Calculated properties

Calculations on MgCd4S5 [R3m] with r²SCAN+rVV10 yield a m*_DOS (electrons) of 0.19 m₀, a conduction band effective density of states Nc at room temperature of 2e+18 per cm³, an energy offset of the second conduction band from the first of 0.97 eV, a hole effective mass of 1.2 m₀, a hole density-of-states effective mass of 2.3 m₀ and a valence band effective density of states Nv at room temperature of 8.5e+19 per cm³.